## aqueous-phase reaction of HF with SiH(SiH3)2-SiH3 (Si cluster model) that breaks the Si-Si bond, no added explicit water, 1 mol L⁻¹ etchant, direct reaction path bypassing any adduct
DLPNO-CCSD(T)/CBS//B3LYP-D4 plus ωB97M-V/SMD solvation results
remark: this method missed its lab check; the change with temperature is unreliable
log10 of the Eyring rate constant per bond (s⁻¹) at 80 °C and 1 M etchant: -18.0

## the aqueous cleavage of the Ge-Ge bond of GeH(OH)2-GeH3 (a cluster model of germanium) by water (helped by H3PO4), 3 further explicit waters, etchant at 1 mol/L, direct path with no adduct
PBE0-D3(BJ)/SMD//B3LYP-D4 results
remark: this method missed its lab check; the change with temperature is unreliable; ωB97M-V's barriers for Ge and SiGe are far above those from measured etch rates
log10 of the Eyring rate constant per bond (s⁻¹) at 80 °C and 1 M etchant: -10.4
log10 of the Eyring rate constant per bond (s⁻¹) at 160 °C and 1 M etchant: -8.0

## aqueous F⁻/NH4⁺ cleavage of the Ge–Ge bond in GeH(OH)2–GeH3, a cluster model for germanium, 3 extra explicit H2O, [preassociated etchant] = 1 M, direct route, no adduct
r²SCAN-D4/SMD//B3LYP-D4 results
remark: this method missed its lab check; the change with temperature is unreliable; ωB97M-V's barriers for Ge and SiGe are far above those from measured etch rates
log10 of the Eyring rate constant per bond (s⁻¹) at 80 °C and 1 M preassociated etchant: -5.4

## the aqueous cleavage of the Si-Si bond of SiH2-SiH2 in the ring SiH2(SiH2)5 (a cluster model of amorphous silicon) by HF, 3 further explicit waters, etchant at 1 mol/L, associative path
ωB97M-V/C-PCM//B3LYP-D4 results
remark: this method missed its lab check; the change with temperature is unreliable
log10 of the Eyring rate constant per bond (s⁻¹) at 80 °C and 1 M etchant: -4.8

## neutral Ti–O bond hydrolysis in TiF3–OTi(OH)3 (TiO2 cluster model) in water, hydrolytic cleavage in neat water with 3 additional explicit waters
ωB97M-V/C-PCM//B3LYP-D4 results
remark: this method missed its lab check; the change with temperature is unreliable; the metal has fewer neighbors than in many solids, so may react far more easily than its film; the metal may hold too few waters; ωB97M-V's barriers on metals are below measured ones; forms with a further bridge, which can be much lower, were left out
log10 of the Eyring rate constant per bond (s⁻¹) in pure water at 80 °C: 4.9
log10 of the Eyring rate constant per bond (s⁻¹) in pure water at 160 °C: 6.3

## H3PO4-assisted hydrolysis of the Si-O bond in the Si(OH)3-OSi(CH3)3 cluster model of a silylated oxide or low-k film, in aqueous solution, 3 extra explicit H2O, [etchant] = 1 M, associative pathway
PBE0-D3(BJ)/SMD//B3LYP-D4 results
remark: this method missed its lab check; the change with temperature is unreliable
log10 of the Eyring rate constant per bond (s⁻¹) at 80 °C and 1 M etchant: -1.1
log10 of the Eyring rate constant per bond (s⁻¹) at 160 °C and 1 M etchant: -0.6

## NH3-promoted Si–N hydrolysis of the silicon nitride model cluster Si(NH2)F2-N(SiH3)2 in water, 3 extra explicit H2O, [etchant] = 1 M, associative pathway
ωB97M-V/C-PCM//B3LYP-D4 results
remark: this method missed its lab check; the change with temperature is unreliable; ωB97M-V's Si-N barriers are far below those from measured etch rates
log10 of the Eyring rate constant per bond (s⁻¹) at 80 °C and 1 M etchant: 5.3

## the aqueous cleavage of the Si-N bond of Si(CH3)2(NH2)-NHSiH3 (a cluster model of SiCN) by water, 3 further explicit waters, in pure water, associative path
PBE0-D3(BJ)/SMD//B3LYP-D4 results
remark: this method missed its lab check; the change with temperature is unreliable; rough, as its top isn't a saddle; ωB97M-V's Si-N barriers are far below those from measured etch rates
log10 of the Eyring rate constant per bond (s⁻¹) in pure water at 80 °C: -0.4
log10 of the Eyring rate constant per bond (s⁻¹) in pure water at 160 °C: 0.4